Computed values

Crystal & Space group & Case & Theory & Remark & Result & measured \\
\hline
Sr3Lu4O9 & R3 & - & DFT (PBEsol) & - & volume 15 Å³/atom & - \\
InSbTe2S & Cm & - & DFT-LDA & - & formation energy -0.3 eV/atom & - \\
Ba3OsRu2Rh3P6 & F222 & - & DFT (PBEsol) & - & computed band gap 0.0 eV & - \\
SnMoSe4 & Cm & nanosheet, 1L & rVV10 & - & formation energy -0.1 eV/atom & - \\
Ti3Pd4 & R-3 & neutral Ti-site vacancy, 28-atom supercell, Pd-rich conditions & MACE-MPA-0 (machine-learned potential) & - & formation energy 0.2 eV & - \\
L12 TiPd3 & Pm-3m & Ta incorporated on the Ti sublattice, on 1 of 8 sublattice sites & MACE-MPA-0 (machine-learned potential) & - & substitution energy 1.0 eV & - \\
AuAg6Zn2 & - & (110) thin film, thickness: approx. 11 Å, indexing: ordered cell & HSE06 hybrid DFT & - & density of states within about 0.2 eV of the Fermi level 0.191 states/eV per atom & - \\
Ti2Co3Ni & R-3m & Hf incorporated on the Ti sublattice, on 1 of 8 sublattice sites & SevenNet-l3i5 (machine-learned potential) & - & substitution energy -0.2 eV & - \\
InAl2N2P & Cm & - & r2SCAN meta-GGA & - & lattice constant a 12.79 Å; lattice constant b 3.484 Å; lattice constant c 8.258 Å & - \\
Ti4RuNi3Si4 & Pm & Bi substituting for Si (site 4 of 4), 1 in 8 & r²SCAN+rVV10 & - & density of states within about 0.4 eV of the Fermi level 0.617 states/eV per atom & - \\
TaO2 & P21/c & - & HSE06 hybrid DFT & - & lattice constant a 5.684 Å; lattice constant b 4.859 Å; lattice constant c 5.701 Å; density 10.12 g/cm³; mean distance to the nearest neighbour 1.972 Å; β of the conventional cell 117.4 ° & TaO2 (tetragonal, P42/mnm): density = 10 g/cm³ (298 K) \\
ordered PdTe0.5Se1.5 & Pc & neutral Pd-site vacancy (next to 4 Se and 2 Te), 24-atom cell, chemical potentials of the pure elements & OFR2 & doubtful: it includes the strain energy of another functional's geometry & formation energy 0.7 eV & - \\